First-principles data

With DFT (r2SCAN), we obtain for Tb2Te3 (Fddd) a lattice contribution to the thermal conductivity along a at 300 K (Boltzmann transport, r2SCAN functional) of 2.08 W/(m·K), a phonon thermal conductivity along b at 300 K from r²SCAN Boltzmann transport calculations of 2.30 W/(m·K), a κ_ph ∥ c (300 K, BTE, r2SCAN) of 2.07 W/(m·K), a phonon mean free path at 50% cumulative lattice thermal conductivity at 300 K (BTE, r2SCAN) of 70.8 nm, a directionally averaged lattice thermal conductivity κ_l at 300 K for a monoisotopic composition (Peierls–Boltzmann equation, r2SCAN) of 2.16 W/(m·K) and a τ_4ph⁻¹/τ_tot⁻¹ for heat-carrying modes (r2SCAN-BTE, T = 300 K) of 5.2 %.
With r²SCAN+rVV10, we obtain for ordered PbZr₀.₂Ti₀.₈O₃ (Cmm2) a total magnetic moment per atom of 0.0 Bohr magnetons per atom.
Calculations on Ca3Pt4Al7 (C2/m) with r²SCAN, from the optical spectrum yield a plasma frequency of the conduction electrons of 3.87 eV.
With phonons at Γ and the response to a field (r²SCAN), we obtain for wurtzite-stannite Cu₂CdSiS₄ (temperature: 300, bands: hse06, carriers: holes, doping: 19) a static dielectric constant used in AMSET of 9.2 and an effective polar optical phonon energy of 29 meV.
Calculations on the (02-21) surface of Nb4Ru (R-3m) with DFT (r2SCAN) yield a work function Φ of 3.7 eV.
With DFT (r2SCAN), we obtain for GdTiSbO₆ (P312) (remark: the magnetic order is undecided) a maximum local magnetic moment of 6.88 Bohr magnetons, a magnetisation μ_0M of 0.71 T and an energy of the lowest non-ferromagnetic order relative to the ferromagnetic state of 0.0 meV per magnetic atom.
With Boltzmann equation in r²SCAN+U, with Ba's mass set to 300, we obtain for Ba₂CrNbO₆ (P6₃/mmc) (temperature: 300, mass of: Ba, mass: 300.0) an average phonon linewidth-to-frequency ratio at 300 K from the r2SCAN+U Boltzmann transport equation with the mass of one element modified of 1.57 %, a fraction of κ_L due to wave-like tunneling at 300 K from the r2SCAN+U Boltzmann transport equation with one element's atomic mass altered of 10.99 %, a four-phonon scattering fraction for heat-carrying phonons at 300 K (BTE, r2SCAN+U, one element's mass changed) of 5.9 % and a Λ_50 at 300 K (phonon BTE, r2SCAN+U, mass of one element changed) of 91.9 nm.
With DFT (r2SCAN), we obtain for α-neodymium metaborate a rigidity modulus of 59 GPa and a Young's modulus of 154 GPa.